According to PET-OMat-S (machine-learned potential), the manganese iron silicide MnFe2Si3 [Cmmm] has a Hill shear modulus of 91.24 GPa, a modulus of elasticity (Hill average) of 232.4 GPa, an isotropic Poisson ratio (VRH) of 0.274, a polycrystalline longitudinal sound velocity of 7.478 km/s, a transverse sound velocity v_t of the polycrystalline aggregate of 4.175 km/s and a Θ_D (elastic) of 584.6 K.

At the HISS level, KFe2IO6 [R3] (remark: doubtful) shows a directionally averaged hole effective mass (harmonic mean) of 1.828 m₀.